Computed values

| formula | space group | system | functional | strain normal to the (0001) plane [%] |
|---|---|---|---|---|
| ordered Ge0.4Si0.6C | P3m1 | +3% biaxial strain in the (0001) plane | GGA-PBE | -0.573 |
| Hf3SnS8 | P-3m1 | +3% biaxial strain in the (0001) plane | PBE+D3(BJ) | -1.515 |
| Co2 Rh1 | P-3m1 | -1% biaxial strain in the (0001) plane | GGA-PBEsol | 0.632 |
| Sb1 Se4 V1 | P-6m2 | +1% biaxial strain in the (0001) plane | PBE+D3(BJ) | -0.777 |
| C5 Hf1 Nb3 W1 | R3m | -0.5% biaxial strain in the (0001) plane | GGA-PBEsol | 0.361 |
| hexagonal boron nitride | - | -1.5% biaxial strain in the (0001) plane | rev-vdW-DF2 | -0.253 |
| C4 Ti3 W1 | R-3m | +2% biaxial strain in the (0001) plane | GGA-PBEsol | -1.260 |
| Mo1 S2 Se2 Ti1 | P3m1 | +1.5% biaxial strain in the (0001) plane | rVV10 | -0.721 |
| Li2Fe3TeO8 | P63mc | +2.25% biaxial strain in the (0001) plane | GGA-PBE | -1.500 |
| TiPt2Se6 | P-3m1 | -2.4% biaxial strain in the (0001) plane | PBE+D3(BJ) | 2.951 |
| C1 In1 Sc1 Ta1 | P63mc | -0.8% biaxial strain in the (0001) plane | GGA-PBEsol | 0.404 |
| Al1 C2 Ge1 Ti4 | P-6m2 | -1.2% biaxial strain in the (0001) plane | GGA-PBE | 0.610 |
| ordered In0.5Ga0.5Sb | P3m1 | +1% biaxial strain in the (0001) plane | GGA-PBEsol | -0.502 |
| ordered Sn0.375Ge0.625 | P3m1 | -0.5% biaxial strain in the (0001) plane | GGA-PBEsol | 0.205 |
| S6 Sn2 Ti1 | P-3m1 | -1.6% biaxial strain in the (0001) plane | PBE+D3(BJ) | 1.066 |
| Cr1 Mo2 N6 Ta3 | P3m1 | +1% biaxial strain in the (0001) plane | GGA-PBEsol | -0.448 |